SevenNet-l3i5 (machine-learned potential) gives BiAcLi2RbSb (space group C2/m) a transverse speed of sound in a polycrystal of 1.258 km/s and an elastic Debye temperature of 128.7 K.
HISS predicts that Al2Fe3Ti (space group P4/mmm) has a theoretical band gap of 0.00 eV.
r²SCAN predicts that neutral V_In in SnInAg5 (space group C2/c) (28-atom simulation cell, with respect to the elemental phases) has a formation energy of 0.95 eV.
HSE06+BSE predicts that a two-dimensional structure of ZrSHBr (space group R3m) (2 layers thick) has a binding energy of the lowest direct exciton of 0.411 eV.